{"compound": "scandium germanide (ScGe)", "space_group": "No. 63", "method": "DFT (r2SCAN)", "reflection dip wavelength λ_dip [nm]": 390, "reflectivity at the dip [%]": 41}